Q: What does HSE06+D3(BJ) give for substitutional Si on the Ga site (Si_Ga) (site 4 of 5) in monoclinic In₃Ga₅Se₆S₂ (Pm) (site fraction 1/10)?
A: The calculated max. energy gap near E_F is 0.948 eV and the calculated highest occupied to lowest unoccupied eigenvalue gap is 0.000 eV.

Q: What does HSE06 hybrid DFT give for substitutional Ta on the Ti site (Ta_Ti) in monoclinic CaTiGeO₅ (C2/c) (site fraction 1/4)?
A: The calculated max. energy gap near E_F is 3.671 eV, the calculated highest occupied to lowest unoccupied eigenvalue gap is 0.872 eV, the net spin magnetisation per cell is 1 μ_B and the largest on-site spin moment is 0.536 μ_B.

Q: What does r2SCAN+D3(BJ) give for substitutional Pb on the Sn site (Pb_Sn) (site 2 of 3) in trigonal Sn₃PtS₅Se₃ (P3m1) (site fraction 1/9)?
A: The calculated max. energy gap near E_F is 0.211 eV and the calculated highest occupied to lowest unoccupied eigenvalue gap is 0.211 eV.

Q: What does DD-r2SCANH give for Fe substituting for Se (site 1 of 2) in beta-SeO2 (Pmc21) (6.25% Fe)?
A: The calculated max. energy gap near E_F is 3.557 eV, the calculated highest occupied to lowest unoccupied eigenvalue gap is 3.557 eV, the net spin magnetisation per cell is 4 μ_B and the largest on-site spin moment is 3.434 μ_B.